First-principles data

Compound & Theory & Remark & n at 1550 nm \\
\hline
amorphous Sb25Ge11Te39Se25 & r2SCAN with HSE06's shift & a learned potential made the glass & 4.022 \\
glassy Ge₁₆Sb₉Te₂₅S₅₀ & r2SCAN with HSE06's shift & a learned potential made the glass & 2.820 \\
glassy As₄₀Sb₂₅Te₃₅ & r2SCAN with HSE06's shift & a learned potential made the glass & 4.939 \\
glassy Ge₂₈Sb₂₂S₅₀ & r2SCAN with HSE06's shift & a learned potential made the glass & 3.219 \\
glassy Ge₁₇Te₃₃Se₅₀ & r2SCAN with HSE06's shift & a learned potential made the glass & 3.162 \\
glassy Ge₂₀Sb₂₀Se₁₀S₅₀ & r2SCAN with HSE06's shift & a learned potential made the glass & 2.596 \\
amorphous Ge20Se48Te32 & r2SCAN with HSE06's shift & a learned potential made the glass & 3.007 \\
amorphous Si45As6Se49 & r2SCAN with HSE06's shift & a learned potential made the glass & 2.492 \\
glassy Ge₂₁Te₇₀Se₉ & r2SCAN with HSE06's shift & a learned potential made the glass & 4.238 \\
glassy Si₅Se₆₂S₃₃ & r2SCAN with HSE06's shift & a learned potential made the glass & 2.328 \\
glassy In₂₀Ge₂₀Sb₁₅Se₄₅ & r2SCAN with HSE06's shift & a learned potential made the glass & 4.086 \\
amorphous Ge15As13Sn6Se66 & r2SCAN with HSE06's shift & a learned potential made the glass & 2.582 \\
glassy Ge₅Te₄₂Se₅₃ & r2SCAN with HSE06's shift & a learned potential made the glass & 4.121 \\
glassy Ge₇Sb₃₅Te₅₈ & r2SCAN with HSE06's shift & a learned potential made the glass & 5.001 \\
glassy Si₁₀Sb₂₈Se₅₇S₅ & r2SCAN with HSE06's shift & a learned potential made the glass & 2.784 \\
glassy Ge₅₀S₅₀ & r2SCAN with HSE06's shift & a learned potential made the glass & 3.261 \\